Computed values

DFT-r2SCAN gives La2Ru2Zn2C (C2/m) a mean Bader atomic volume of lanthanum of 22.3 Å³, a mean Bader atomic volume of ruthenium of 20.3 Å³, a mean Bader atomic volume of zinc of 18.5 Å³ and a mean Bader atomic volume of carbon of 12.1 Å³.
DFT-r2SCAN gives AuKH (C2/m) a mean Bader atomic volume of potassium of 22.2 Å³, a mean Bader atomic volume of gold of 37.5 Å³ and a mean Bader atomic volume of hydrogen of 11.5 Å³.
r2SCAN+U gives MoInMgF6 (P-31c) a mean Bader atomic volume of magnesium of 4.5 Å³, a mean Bader atomic volume of indium of 31.0 Å³, a mean Bader atomic volume of molybdenum of 13.4 Å³ and a mean Bader atomic volume of fluorine of 16.3 Å³.
DFT-r2SCAN gives In2MgCa (P4/mmm) a mean Bader atomic volume of calcium of 15.6 Å³, a mean Bader atomic volume of magnesium of 7.7 Å³ and a mean Bader atomic volume of indium of 38.7 Å³.
r2SCAN+rVV10 predicts that BiCdSb (P1) has a mean Bader atomic volume of cadmium of 22.2 Å³, a mean Bader atomic volume of bismuth of 30.9 Å³ and a mean Bader atomic volume of antimony of 30.4 Å³.
DFT-r2SCAN gives InRu4Hf5 (P4/mmm) a mean Bader atomic volume of hafnium of 13.9 Å³, a mean Bader atomic volume of ruthenium of 20.9 Å³ and a mean Bader atomic volume of indium of 26.1 Å³.
r2SCAN+rVV10 gives (C6H8N4)I2 (C2/m) a mean Bader atomic volume of carbon of 10.0 Å³, a mean Bader atomic volume of hydrogen of 4.2 Å³, a mean Bader atomic volume of nitrogen of 12.4 Å³ and a mean Bader atomic volume of iodine of 52.1 Å³.
DFT-r2SCAN predicts that AlPdZr6 (I4/mmm) has a mean Bader atomic volume of zirconium of 20.6 Å³, a mean Bader atomic volume of palladium of 24.6 Å³ and a mean Bader atomic volume of aluminum of 21.2 Å³.